Calculated properties

PBE force theorem run on Fe8P (space group R-3, #148), transition: Curie finished: Weiss constant θ from force-theorem Jij = 1624 K, energy width of the spin-wave dispersion within the force-theorem approach = 738 meV, spin-wave stiffness constant (magnetic force theorem) = 306 meV Å²
r2SCAN+U run on Cs2Ba2V3F12 (space group P-3, #147) finished: formation energy from the elements = -3.36 eV atom⁻¹
r2SCAN run on CsGaTe2 (space group I-4m2, #119) finished: magnetic moment = 0.00 μ_B/atom
PBE run on Ba2ScO3F (space group P4/nmm, #129) finished: formation energy from the elements = -3.26 eV atom⁻¹